Calculated properties

α-cristobalite SiO2(101) with 4.9 single silanols per nm², reaction O-H* + Sn(iPr)(NMe2)3 → O-Sn(iPr)(NMe2)2* + HNMe2 (first ligand exchange), 1.63 nm² cell
functional: r2SCAN+rVV10
remark: this method missed its lab check on barriers; no saddle was found; the barrier from the intact adsorbed state is unknown
activation barrier (from the start of the path): 0.00 eV